| Compound | Symmetry | Functional | Remark | Energy of mixing from Ge2Si5C and Ge2Sn5C in the Amm2 structure [meV/atom] |
|---|---|---|---|---|
| Ge2Sn2Si3C | Amm2 | r2SCAN+SOC | doubtful: the cell and its end members may not have kept one structure | -2.888 |